Calculated properties

Formula & Symmetry & Case & Theory & Remark & Result \\
\hline
La$_2$Si$_3$O$_9$ & P$\bar{1}$ & - & DD-r2SCANH with spin-orbit coupling & - & excess of the least direct gap over the band gap by DD-r2SCANH 0.00 eV \\
Na2U2O7 & C2/m & (100) surface & r2SCAN meta-GGA & may be polar & surface energy 1.38 J/m2 \\
La2NiIr & Amm2 & - & r2SCAN meta-GGA & - & net magnetic moment 0.00 μB/atom \\
Zr2NiAs2 & P63/mmc & - & r2SCAN meta-GGA & - & net magnetic moment 0.00 μB/atom \\
MgNiO$_2$ & P4/mmm & V$_\text{Ni}^{×}$, nickel-rich environment & r2SCAN+U & - & formation energy 3.69 eV \\
Y$_2$Co$_2$Si$_2$C & C2/m & (20$\bar{3}$)-oriented surface & r2SCAN meta-GGA & - & work function 3.16 eV \\
Ba$_2$BiInSe$_5$ & Cmc2$_1$ & - & HSE06 hybrid DFT & - & computed least direct gap 2.09 eV \\
Zr4BN3 & Cmcm & (010) surface & r2SCAN+rVV10 & - & surface energy 1.75 J/m2 \\